## As4In4MgSe4Zn3 [R3m, no. 160]
PBEsol results
energy of mixing from ZnInAsSe and MgInAsSe in the R3m structure: 2.004 meV/atom